Computed values

| crystal | space group | system | functional | result |
|---|---|---|---|---|
| AgCs2SbF6 | Fm-3m, No. 225 | - | HSE06+BSE | binding energy of the first direct exciton 1.796 eV; optical gap (lowest bright exciton) 3.498 eV; optical absorption threshold at 10 per micron 3.309 eV; R at 589 nm 8.967 %; index of refraction at 589 nm 1.855 |
| KTlInF7 | Imma | Imm2 order with 0% unlike pairs | HSE06+BSE | binding energy of the first direct exciton 1.095 eV; optical gap (lowest bright exciton) 3.649 eV; 589 nm refractive index with excitonic contributions included 1.630 |